DFT results

When boron arsenide (BAs) in F4̄3m, #216 (in compression along [100], other stresses relaxed) is calculated with DFT-PBEsol, the true compressive stress at 12% compression is 24.0 GPa, the true compressive stress at 14% compression is 25.8 GPa, the true compressive stress at 16% compression is 27.2 GPa, the true compressive stress at 18% compression is 28.2 GPa, the true compressive stress at 20% compression is 28.8 GPa and the true compressive stress at 22% compression is 29.1 GPa.
We ran DFT-r2SCAN on cobalt aluminide (CoAl) in Pm3̄m, #221 (in compression along [110], other stresses relaxed) (remark: run without spin, though a magnetic state lies lower at the highest stress) and found that its true compressive stress at 12% compression is 33.3 GPa, its true compressive stress at 13% compression is 32.9 GPa and its true compressive stress at 14% compression is 31.3 GPa.